First-principles data

| compound | space group | case | method | remark | result | experimental value |
|---|---|---|---|---|---|---|
| Ba3NiSb2O9 | P-3m1 | (11-21) surface | DFT-r2SCAN | - | surface energy 1.10 J/m² | - |
| Rb6Si2O7 | No. 14 | - | G0W0 with the Bethe-Salpeter equation (from r2SCAN) | - | computed optical gap by G0W0 and the Bethe-Salpeter equation 5.39 eV; energy of the lowest direct exciton by G0W0 and the Bethe-Salpeter equation 5.39 eV; computed binding energy of the exciton that the optical gap counts 0.78 eV | - |
| Co2SiO4 | No. 227 | - | DFT-HSE06 | the magnetic order is undecided | largest atomic moment 2.64 μB; magnetisation 1.04 T; lead of parallel spins over the best other order 28 meV per magnetic atom | Co2SiO4 (Pnma): ordered moment = 3.87 μB (single crystal, for Co, Co1 site (4a), neutron diffraction) |
| orthorhombic LaYO3 | No. 62 | (100) surface plane | DFT-r2SCAN | - | ionization potential 5.38 eV | - |
| HfWO4 | Cmmm | (010) surface | DFT-r2SCAN | - | surface energy 1.16 J/m² | - |
| Ac3SiTe2 | No. 70 | - | r2SCAN+rVV10 | - | density 7.30 g/cm³; energy above competing phases -57 meV/atom; cohesive energy 5.08 eV/atom; states at Fermi level 0.35 per eV per atom | - |
| Y3VO6 | No. 148 | - | r2SCAN+U | the magnetic order is undecided | largest atomic moment 1.59 μB; magnetisation 0.17 T; lead of parallel spins over the best other order 0.0 meV per magnetic atom | - |
| CaSbO2Cl | No. 11 | - | diffusion Monte Carlo on cohesion (with LDA's fixed nodes) | - | cohesive energy by diffusion Monte Carlo 4.60 eV per atom | - |
| Sc2Mn12GaGe11 | No. 187 | (0001) surface plane | DFT-r2SCAN | - | surface energy 1.50 J/m² | - |
| Zr2CdZn2 | No. 127 | - | the RPA on the bulk modulus (on r2SCAN's orbitals) | - | bulk modulus by the RPA 107 GPa | - |
| Zn2Si2AsP3 | No. 5 | - | r2SCAN+rVV10 | - | density 3.81 g/cm³; energy above competing phases 4 meV/atom; cohesive energy 3.70 eV/atom | - |
| CuGa2AsS2 | No. 119 | - | DFT-r2SCAN | - | formation energy -0.59 eV per atom | - |
| Ni7(PO4)6 | No. 2 | - | r2SCAN+U+rVV10 | the magnetic order is undecided | net magnetic moment 0.27 μB per atom | - |
| CuZn2InSe4 | No. 121 | - | a photovoltaic cell's simulation (drift-diffusion, with HSE06's gap and AMSET on r2SCAN's bands) | - | cell efficiency under the laser at 638 nm 43.3 %; fill factor under the laser at 638 nm 83 %; short-circuit current per watt under the laser at 638 nm 504 mA/W; open-circuit voltage under the laser at 638 nm 1.04 V | - |
| trigonal Te | P3121 | - | r2SCAN+rVV10 | - | computed band gap 0.31 eV | band gap = 0.33 eV (298 K) |
| SrGaGe | No. 194 | - | DFT-r2SCAN | - | shear modulus 40 GPa; Young's modulus 95 GPa | - |
| CuAl2-type Ta2Ni | No. 140 | (112) surface plane, without spin polarization | DFT-r2SCAN | - | surface energy 2.91 J/m² | - |
| TlCr3S5 | No. 12 | - | DFT-r2SCAN | - | volume 19.2 Å³ per atom | - |
| CaMgF4 | No. 15 | - | derived from diffusion Monte Carlo on cohesion (with LDA's fixed nodes) and from the RPA on formation and cohesion (on r2SCAN's orbitals) | - | shortfall of the RPA's cohesive energy 0.20 eV per atom | - |
| SrCd2Cl6 | No. 162 | - | r2SCAN+rVV10 | - | bulk modulus 37 GPa | - |
| NaZn2GaSe4 | No. 82 | - | DFT-HSE06 | - | computed band gap 2.15 eV | - |
| BPS4 | No. 23 | - | r2SCAN+rVV10 | - | density 2.17 g/cm³; energy above competing phases 12 meV/atom; cohesive energy 4.05 eV/atom | density = 2.12 g/cm³ (α, orthorhombic, calculated from measured lattice parameters, X-ray) |
| Nb3Al2 | No. 127 | (111) surface plane | DFT-r2SCAN | - | surface energy 2.46 J/m² | - |
| fluoro-tremolite Ca2Mg5Si8O22F2 | - | - | diffusion Monte Carlo on cohesion (with LDA's fixed nodes) | - | cohesive energy by diffusion Monte Carlo 6.15 eV per atom | - |